r2SCAN run on amorphous gallium zinc oxide with an atomic Ga:Zn ratio of 1:5, H atom (neighbours Zn at 1.63 Å (which has 3 O), Zn at 1.85 Å (3 O); nearest O at 2.93 and 3.01 Å) at an O vacancy holding one H (charge +1; as H on metal; the missing O was bonded to 4 Zn; nearest metals Zn at 1.8 Å, Zn at 1.9 Å, Zn at 2.6 Å, Zn at 2.7 Å and Zn at 3.1 Å) (remark: such values missed their lab check, which had only other elements; a learned potential made the glass) finished: nuclear quadrupole coupling constant C_Q of ²H = 0.058 MHz, asymmetry η_Q of the quadrupole coupling tensor = 0.30
r2SCAN run on Si_Ga near the SiO2/GaN polar-face interfaces, 3.3 Å into the GaN from interface 1, the Ga face, (0001), of GaN against SiO2, at a site bonded to 4 N (remark: one site in one model; the same calculation in HSE06 missed its lab check) finished: +1/0 trap level above the GaN valence band edge = 2.24 eV
ωB97X-D3(BJ) run on pre-reaction complex of the gas-phase protolysis MoOCl3F + HF → MoOCl2F2 + HCl, singlet finished: S − S(separated reactants) at 298 K and 1 bar = -120.5 J/(mol K), Hirshfeld charge of the first reactant fragment = -0.08 e
PBE0-D3(BJ)//ωB97X-D3(BJ) run on gaseous [ZnF2]2, name: zinc difluoride dimer (remark: not checked against measurements; this method's vertical and adiabatic electronic energies are in an impossible order, so at least one is poor) finished: first adiabatic ionization energy (cation relaxes to a rearranged structure) = 12.48 eV
HSE06-D3(BJ)//r²SCAN+rVV10 run on bare ZrO2(-111) in the monoclinic phase, reaction ZnEt2 → ZnEt* + Et* (dissociative adsorption), 1.33 nm² cell (remark: not checked against measurements) finished: energy of adsorption of the unreacted species (exothermic taken as negative) = -1.67 eV, reaction energy relative to the separated reactants = -1.10 eV, reaction energy referenced to the separated reactants, for the most favourable site found = -1.25 eV
PBEsol run on cluster of 6 Cu atoms on adsorbate-free Ge(100) in the p(2×2) buckled-dimer reconstruction, lowest form found, unreacted with the surface (remark: the same calculation in r2SCAN+rVV10 missed its lab check; an atom lies within the surface; may include a change of the surface itself; includes the cost of raising sunken adatoms to the surface; includes a change of depth between the clusters; rests on an intact structure that is metastable against reacting with the surface) finished: energy cost of splitting off one atom as an isolated adatom = 0.08 eV
HSE06 on r²SCAN geometries run on amorphous phase of In-Ga-Zn-O with 2:1:2 cation stoichiometry, Ga atom (bonded to 4 O; 2.35 Å from the defect) at an O vacancy holding two H (charge +2; as one H on metal and a hydroxyl; the missing O was bonded to 1 In, 1 Ga and 1 Zn; nearest metals Ga at 1.7 Å, In at 2.3 Å, Zn at 2.4 Å, In at 3.3 Å and Zn at 3.4 Å) (remark: such values missed their lab check; a learned potential made the glass) finished: NQCC C_Q for Ga-71 = 30.1 MHz
r²SCAN+rVV10 run on hydroxylated α-quartz SiO2(10-10) with 7.6 vicinal silanols nm⁻², etch step (*O)2Si(OH)2 + H2O(g) + H2O(g) → (*O)Si(OH)3 + *OH + H2O(g) (H2O breaking the Si-O back bond, with a second H2O as the proton's relay; once the site has reacted with 1 H2O), 1.31 nm² cell finished: ZPE correction to E_a (adsorbed state → TS) = -0.04 eV, zero-point vibrational energy (ZPVE) contribution to the transition state energy relative to isolated reactants = 0.19 eV, zero-point contribution to the pre-reaction co-adsorption energy of the two molecules = 0.23 eV, zero-point contribution to ΔE_rxn from separated reactants to separated products = 0.07 eV
r2SCAN run on IrO2 (iridium oxide) in P4_2/mnm, #136, rutile-type structure, in tension along [001], other stresses relaxed (remark: run without spin, though a magnetic state lies lower at the highest stress; past the first instability in r2SCAN) finished: stiffness of the softest long-wavelength acoustic mode at a tensile strain of 15% = 22.7 GPa
ωB97M-V//ωB97X-D3(BJ) run on gas-phase conversion of GeH4 to GeH3N(CH3)2 via protonolysis by HN(CH3)2 with release of H2 (remark: this method missed its lab check on activation energies) finished: enthalpy of activation at 298 K (singlet pathway, from separated reactants) = 177.4 kJ mol⁻¹
r²SCAN+rVV10 run on H2O2 on an initially clean (110) surface of In0.5Ga0.5As, coverage 0.69 per nm², intact (remark: the alloy is an ordered stand-in; at best metastable, as a reacted form is lower in r2SCAN+rVV10) finished: E_def,surf = 0.13 eV, ΔE_def of the adsorbate = 0.14 eV, ΔE_int of the deformed adsorbate and slab = -1.18 eV, nonlocal vdW term of the adsorption energy = -0.16 eV, change in zero-point energy upon adsorption = 0.04 eV, largest harmonic wavenumber of the adsorbed species = 3346 1/cm
r2SCAN run on Si(100)-(2×1):Br with one Br per dimer Si atom, one impact of a neutral 35 eV Ar atom, incident along the normal, aimed at a point 0.1 Å from the highest atom, which is Br, on a line that passes 0.10 Å from Br 2.1 Å above the top and 0.70 Å from Si at the top, slab at 0 K (remark: not checked against measurements; one trajectory, not a mean) finished: E(relaxed slab) + E(departed species at rest) − E(initial slab) − E(free projectile) = 1.66 eV
r2SCAN run on VN (vanadium nitride) in Fm-3m, #225, in shear on (111) along [11-2], other stresses relaxed (remark: in r2SCAN the structure is unstable, or nearly so, even before it's strained) finished: strain energy at 21% shear strain = 164.0 meV per atom, strain energy at 24.5% shear strain = 217.4 meV per atom, strain energy at 28% shear strain = 278.9 meV per atom, strain energy at 31.5% shear strain = 347.5 meV per atom, strain energy at 35% shear strain = 422.5 meV per atom, strain energy at 38.5% shear strain = 502.5 meV per atom
ωB97M-V/SMD//B3LYP-D4 run on H3O⁺-assisted hydrolysis of In(OH)F(H2O)–NHIn(OH)2(H2O) (a cluster mimicking InN) at the In–N bond in water, 3 further explicit waters, etchant at 1 mol/L, hydrolysis (remark: this method missed its lab check; the metal has fewer neighbors than in many solids, so may react far more easily than its film; the metal may hold too few waters; ωB97M-V's barriers on metals are below measured ones; forms with a further bridge, which can be much lower, were left out) finished: common logarithm of the transition-state theory (TST) rate per bond per second in 1 molar etchant at 25 °C = -1.2
rev-vdW-DF2 run on bare Rh(111), ordered monolayer of the carboxylic acid C11H5F17O2 (R-COOH → RCOO* + ½ H2, R = 1H,1H,2H,2H-perfluorodecyl), 2.68 molecules per nm², 1 per cell (remark: this kind of calculation missed its lab check; such tilts were far too large) finished: inclination of the molecular tails to the surface normal = 48 degrees
RPBE on rescaled r²SCAN geometries run on Cu3Al in Pmmn, #59, free-standing (001) slab, 0.45 nm thick,, with the a axis shorter than b, 4 atomic layers, both faces Al/Cu-terminated and cut 0.77 Å above the next Cu layer, 300 K, current along [100] (remark: not checked against measurements) finished: ballistic electrical conductance per unit width with a rigid -0.2 eV shift of the Fermi level = 6.49 G₀/nm, ballistic electrical conductance per unit width with a rigid -0.1 eV shift of the Fermi level = 6.75 G₀/nm, ballistic electrical conductance per unit width with a rigid +0.1 eV shift of the Fermi level = 7.11 G₀/nm, ballistic electrical conductance per unit width with a rigid +0.2 eV shift of the Fermi level = 7.12 G₀/nm
r2SCAN run on amorphous phase of In-Ga-Zn-O with 4:1:1 cation stoichiometry, O atom (bonded to 4 In; 2.67 Å from the defect) at interstitial H (charge -1; as H on metal; nearest metals Zn at 1.6 Å, In at 2.4 Å, Ga at 2.9 Å, In at 3.0 Å and In at 3.0 Å) (remark: such values missed their lab check; a learned potential made the glass; usually not the lowest form at this charge) finished: ¹⁷O NMR quadrupolar coupling parameter C_Q = 2.34 MHz, asymmetry η_Q of the quadrupole coupling tensor = 0.72
RPBE//rev-vdW-DF2 run on elementary step SiH3Cl* → SiH2Cl* + H* on CoSi2(111) (Si termination) with N,N'-diisopropylacetamidinate pre-adsorbed at 1.3 per nm², 1.49 nm² cell, iPr-amd: N,N'-diisopropylacetamidinate (remark: DFT didn't follow the whole path) finished: reverse reaction barrier with respect to separately adsorbed products = 1.35 eV
r2SCAN run on Ta2C (tantalum hemicarbide) in P-3m1, #164, point defect Y_Ta finished: Bader charge on Y = 1.51 e, Y magnetic moment = 0 μB, relaxation volume = 7.9 Å3, closest Y-C contact = 2.35 Å, closest Y-Ta contact = 3.01 Å
optB86b-vdW run on stack of α-In2Se3 (fourfold side down), α-In2Se3 (fourfold side down) and α-In2Se3 (fourfold side up) (bottom to top) in AbBcA CaAbC BaCcB stacking, sites lettered from the bottom, anions in capitals (remark: not checked against measurements; rough, as the gap is nearly or fully closed; sensitive to the choice of valence shells) finished: areal binding energy per interlayer interface = 19.84 meV/Å^2
CCSD(T)//ωB97X-D3(BJ) run on gaseous Fe(CO)3(OH2), name: aquatricarbonyliron (remark: not checked against measurements; a large triples correction; a ground state's spin is unsure; spin-contaminated; an electronic state is unsure) finished: vertical photodetachment energy of the anion (loosely associated fragments) = 2.80 eV
r²SCAN+rVV10 run on dangling bond on an O atom bonded to two Al, near the interface between amorphous Al2O3 and 1L MoS2, 1.6 Å into the amorphous Al2O3 from interface 1, total charge 0, reaction: O-H + H′2 → O-H′ + HH′ (remark: one path at one site in one model; an end point may not be fully relaxed; the path dips below its start; not checked against measurements) finished: initial-state energy relative to the isolated neutral passivated site and gas-phase H2 = -0.13 eV
r²SCAN+rVV10 run on one Pt adatom on free-standing graphene with a H-saturated four-atom hole (one C and its three neighbours removed), one H per each of 6 edge atoms, at the transition state for passing through finished: shortest Pt–H distance d_min = 2.02 Å
r2SCAN run on Ir in Fm-3m, cleavage through a sheet of Ca on Ir sites in the (111) plane, 3.91 Ca per nm² or 1 per 4 primitive cells of the plane, neutral cell, cut between atomic planes 2.22 Å apart (remark: this method missed its lab check) finished: relaxed ΔW_sep per Ca atom (bulk-to-surface E_seg, negative if embrittling) = -2.12 eV, relative change in relaxed work of separation with respect to the pure crystal = -26.3 %
ωB97M-V/SMD//B3LYP-D4 with no outer waters run on aqueous [Cu(NH2OH)3(H2O)3]²⁺, octahedral, doublet, ligand bound by 1 O on N and 2 amine N, protonated at O on N ×2 and amine N; ligand, in any protonation state: hydroxylamine finished: IAO charge on Cu = 1.35 e, mean intrinsic atomic orbital (IAO) charge per NH2OH ligand = 0.12 e, mean net charge per inner-sphere water molecule in the intrinsic atomic orbital basis = 0.09 e, intrinsic atomic orbital (IAO) charge of the most positive hydrogen = 0.438 e, spin population on Cu = 0.71
r²SCAN ΔSCF on HSE06 geometries run on all-amorphous HfO2-on-SiO2 stack, O atom (bonded to 1 H at 0.99 Å and 2 Hf at 2.19 Å; bonded to the added H; 6.0 Å into the amorphous HfO2 from the other interface) at interstitial H (charge +1; 5.8 Å into the amorphous HfO2 from the interface) in a stack (remark: atoms' shifts narrowly missed their lab check; one small model of the interface) finished: O 1s core-electron binding energy shift (ΔCEBE), zeroed at the interior average of the amorphous HfO2 film without the defect = 1.11 eV
rev-vdW-DF2 run on Sc in place of one W atom in the top plane of the W(100) surface (remark: this method missed its lab check on pure metals) finished: Sc_W defect formation energy with chemical potentials from solid Sc and solid W = -2.10 eV, energy change on moving the impurity to this site from an equivalent site 4.6 Å below the surface = -2.71 eV
r2SCAN run on amorphous phase of In-Ga-Zn-O with 1:2:1 cation stoichiometry, O atom (bonded to 1 In and 2 Ga; to 1 In, 2 Ga and 1 Zn without the defect; 2.00 Å from the defect) at an O vacancy (charge +2; the missing O was bonded to 1 In and 2 Ga; nearest metals Ga at 2.1 Å, Ga at 2.3 Å, In at 3.2 Å, In at 3.4 Å and Ga at 3.5 Å) (remark: such values missed their lab check; a learned potential made the glass; the structure isn't a minimum in HSE06; includes a lasting rearrangement of the glass) finished: ¹⁷O NMR quadrupolar coupling parameter C_Q = -3.78 MHz, asymmetry η_Q of the quadrupole coupling tensor = 0.41
HSE06 run on In dangling bond with two As and one O back bonds near the interface between HfO2 and In-terminated InAs(001), 0.3 Å into the InAs from interface 1, the upper cation-terminated (001) face of InAs against HfO2, total charge 0, reaction: among the atoms of In• + HF, a step that breaks As-In and F-H and forms As-H (remark: one path at one site in one model; the start was held apart, and is no minimum; the path dips below its start; not checked against measurements) finished: energy difference between final and initial states, E_f − E_i = -0.37 eV
PBE0-D3(BJ) on r²SCAN+rVV10 geometries run on Al3O3N in non-crystalline form, reaction Al-O + H2 → Al-H + H-O of one molecule with one Al-O bond, lowest found in a search over such bonds (remark: the same calculation in r2SCAN+rVV10 missed its lab check on reaction energies; a learned potential made the glass; the search is unsure in glasses with a metal; the attacked bond doesn't fully break) finished: reaction energy relative to the gas-phase molecule and the pristine glass (negative = exothermic) = 0.08 eV
HISS run on beta-silicon nitride, v_N–C_Si complex, on the N site with 3 Si neighbours at a mean 1.73 Å, net spin 1 μB at charge 0 and 0 μB at charge -1, in a metastable form at charge -1 (remark: such values missed their lab check) finished: E_em for electron capture at q = 0 (vertical, if radiative) = 0.62 eV, vertical optical ionization energy, electron to the conduction band, initial charge state -1 = 3.40 eV, classical (Franck-Condon) emission energy for radiative hole capture at charge -1 = 3.23 eV, vertical photoionization energy for hole emission from charge state 0 = 6.00 eV
harmonic transition-state theory on optB88-vdW//rev-vdW-DF2 run on reaction Ni(acac)2* → Ni(CH3C(O)CHC(CH2)O)(acac)* + H* on Ni/Si-terminated NiSi(111) precovered with 2.6 N(CH3)2 per nm², 1.54 nm² cell, acac: acetylacetonate (remark: the same calculation in rev-vdW-DF2 missed its lab check on clean surfaces' barriers; the layer rearranges into a higher form than its reference, and a lower one may exist; an adsorbed state may be short-lived; a lower path, on which other bonds change too, may exist; only an estimate, as no saddle converged; may be too fast, as any rise to the separated fragments isn't counted) finished: log10(k_1/s⁻¹), forward step, T = 200 °C = -3.4, log10(k_1/s⁻¹), forward step, T = 300 °C = -0.5, log10(k_1/s⁻¹), forward step, T = 400 °C = 1.5